Simulation summary

r2SCAN with half a core hole predicts that an O atom (neighbours Ga at 1.85 Å (which has 4 O), Ga at 1.89 Å (4 O), In at 2.15 Å (6 O); 2.51 Å from the defect) at an O vacancy (charge +2; the missing O was bonded to 2 Ga and 1 Zn; nearest metals Zn at 1.6 Å, Ga at 2.3 Å, Ga at 2.3 Å, Ga at 2.6 Å and Ga at 3.2 Å) in amorphous-phase InGaZnO₄ (remark: such values missed their lab check; a learned potential made the glass) has a change in oxygen K-edge X-ray absorption onset energy from that of the same atom without the defect of 0.03 eV and an O K-edge absorption centroid shift relative to the same atom without the defect of -0.33 eV.